First-principles data

| compound | space group | case | method | remark | mean inverse phonon lifetime at 2 THz from defect-induced force-constant changes alone [ns⁻¹] | mean inverse phonon lifetime at 3 THz from defect-induced force-constant changes alone [ns⁻¹] | mean inverse phonon lifetime at 4 THz from defect-induced force-constant changes alone [ns⁻¹] | mean inverse phonon lifetime at 6 THz from defect-induced force-constant changes alone [ns⁻¹] | mean inverse phonon lifetime at 8 THz from defect-induced force-constant changes alone [ns⁻¹] | mean inverse phonon lifetime at 12 THz from defect-induced force-constant changes alone [ns⁻¹] |
|---|---|---|---|---|---|---|---|---|---|---|
| 4H-SiC | P63mc | S on C's site, 4H polytype, hexagonal (h) C site, neutral, 1e20 defects/cm³ | r²SCAN + T-matrix and Boltzmann transport | this method missed its lab check | 0.11 | 0.61 | 2.2 | 20 | 99 | 93 |